Calculated properties

formula	symmetry	functional	remark	DFT-RPBE transition state energy for dissociative chemisorption of N$_2$ [eV]
Al$_8$Si (301)	#139	RPBE	on (301), next to Al, at a higher saddle than the lowest, with the bond at 1.28 Å	1.45